Calculated properties

BEEF-vdW on rev-vdW-DF2 geometries run on clean Ag(111) single-crystal surface, ordered monolayer of the carboxylic acid C12H24O2 (R-COOH → RCOO* + ½ H2, R = undecyl), 3.97 molecules per nm², 2 per cell (remark: not checked against measurements) finished: reaction energy per molecule (from the uncoated surface and the gas, negative if favourable) = -0.56 eV, work function of the uncoated surface = 4.64 eV